We ran HSE06 with independent particles on BiCdO3 (R3, no. 146) (wavelength: 450) and found that its HSE06 high-frequency dielectric constant in the independent-particle approximation is 5.19.